Formula	Symmetry	Case	Theory	Remark	Result
CrMn2Si	Fm-3m	-	r²SCAN	-	incompressibility 289 GPa
hexagonal Na₃Sr₃AsSb₂	#189	-	r²SCAN+SOC	-	V/N 30.4 Å³ per atom
orthorhombic Ba₂Rh₂Zn	#71	-	DFT-LDA	-	V/N 22.9 Å³ per atom
orthorhombic VRu₅	#65	-	GGA-PBEsol	without LO-TO splitting	highest-frequency Γ mode without LO–TO splitting 245 cm-1
MnIr3Al2	P-3m1	-	r²SCAN+rVV10	-	magnetic moment 0.71 μ_B/atom
CdCN2	R-3m	-	HSEsol	-	calculated E_gap 3.52 eV
rhombohedral trinickel carbide	-	+2.4% (0001) biaxial strain	MACE-MPA-0 (machine-learned potential)	-	V/N 10.0 Å³ per atom
rhombohedral Sr₂AuP	#166	-	GGA-PBEsol	-	V/N 30.2 Å³ per atom